compound	system	functional	maximum PKA displacement at a recoil energy of 11.9 eV [Å]	maximum PKA displacement at a recoil energy of 14.3 eV [Å]	maximum PKA displacement at a recoil energy of 17.2 eV [Å]	maximum PKA displacement at a recoil energy of 18.8 eV [Å]	maximum PKA displacement at a recoil energy of 20.6 eV [Å]	maximum PKA displacement at a recoil energy of 22.6 eV [Å]
disilicon dinitride oxide (Si2N2O)	lattice Si atom given an initial recoil energy, sinoite structure, axes c < b < a, bonded to 3 N and 1 O, 200-atom cell at 0 K, kicked about 3° off the line of one of its bonds, away from that neighbour, 68° from pointing at a bonded neighbour, 81° from the c axis, on a line that passes 1.6 Å from the N atom 0.7 Å ahead	r2SCAN molecular dynamics	1.97	2.21	2.53	2.73	3.04	3.47